When Ag$_{2}$SiS$_{3}$ (Imm2, orthorhombic) is calculated with r2SCAN+rVV10, the formation energy from the elements is -0.41 eV/atom.
When AlCuTeSe (Cc, monoclinic) is calculated with DD-r2SCANH with spin-orbit coupling, the theoretical VBM–CBM gap is 2.30 eV.